Computed values

At the r2SCAN level, ZrMnGa in Amm2 shows a 4d orbital population per Zr atom (occupied states) of 3.1, a band center ε_4d − EF of occupied Zr states of -1.74 eV, a 3d orbital population per Mn atom (occupied states) of 5.6, a band center ε_3d − EF of occupied Mn states of -2.64 eV, a 4s orbital population per Ga atom (occupied states) of 1.1 and a band center ε_4s − EF of occupied Ga states of -7.06 eV. According to r²SCAN+rVV10, C10H16N8O3 in I41 has a 2p orbital population per N atom (occupied states) of 3.6 and a centre of gravity of the occupied N 2p states with respect to the top of the valence band of -5.26 eV. At the r2SCAN level, Li3CmS3 in R-3 shows an occupation number n_6d per Cm atom of 1.9, an occupation number n_5f per Cm atom of 7.2, a center of gravity of occupied Cm 5f states relative to the valence band edge Ev of -1.89 eV, a 3p orbital population per S atom (occupied states) of 5.0 and a centre of gravity of the occupied S 3p states with respect to the top of the valence band of -1.55 eV. According to r2SCAN, KBa2P5O15 in Pc has a 2p orbital population per O atom (occupied states) of 5.1 and a centre of gravity of the occupied O 2p states with respect to the top of the valence band of -2.66 eV.